Sc3PTe (P21/m) | TM (remark: doubtful: it includes the strain energy of another functional's geometry) | ΔH$_f$ -1.15 eV/atom
InIr$_8$ (I4/mmm, #139) | HSE06 (remark: doubtful: it includes the strain energy of another functional's geometry) | ΔH$_f$ 0.08 eV/atom
TaSi$_2$C$_3$ (Cmc2$_1$, #36) | PET-OMat-S (machine-learned potential) | ΔH$_f$ 0.00 eV/atom
W$_3$MoS$_4$Se$_4$ (Pm, #6) | r2SCAN+D3(BJ) | ΔH$_f$ -0.83 eV/atom
WTaN (P3m1, #156) | PBEsol | ΔH$_f$ -0.47 eV/atom
AuAl (P4/nmm) | WC | ΔH$_f$ -0.43 eV/atom; vs experiment: AuAl (phase not stated): formation enthalpy = -18.5 kcal/mol, or -0.401 eV/atom (298 K)
Ni$_8$B$_3$C (P422, #89) | PET-OMat-S (machine-learned potential) | ΔH$_f$ -0.09 eV/atom
Ta3Co4Ge2Si2 (Immm) | N12 (remark: doubtful: it includes the strain energy of another functional's geometry) | ΔH$_f$ -0.67 eV/atom